Calculated properties

According to r2SCAN+rVV10, RbLaSe4 [P4/nbm] has a Fröhlich polaron coupling constant αe of conduction-band electrons of 1.34, a large-polaron binding energy Ep (electrons) of 25.9 meV, an electron large-polaron effective mass of 0.642 m0, a hole Fröhlich coupling constant α of 1.55, a large hole polaron binding energy of 29.8 meV and a hole large-polaron effective mass of 0.862 m0.